Calculations on silicon substituting for nitrogen (next to 3 Al and 1 Sc) in ordered Sc₀.₅Al₀.₅N in #156 (1 in 18) with GGA-PBE yield a total spin magnetic moment of the cell of 1 μB and a highest spin moment of any atom of 0.500 μB.
Measurements on bulk HfO2 (phase not stated) find a smallest direct gap of 5.9 eV. Calculations on anatase HfO₂(100) (4.0 Å film) with HSE06@PBE yield a calculated direct band gap of 6.182 eV.
With PET-OMAD-S (machine-learned potential), we obtain for TiMoAl₆ in #12 a bulk modulus B of 122 GPa.
As measured, NiO (Fm-3m) has an ordered moment of 2 μB (rock salt, for Ni). Calculations on NiO in #225 with LDA+U (remark: not the ground state) yield a highest spin moment of any atom of 1.771 μB.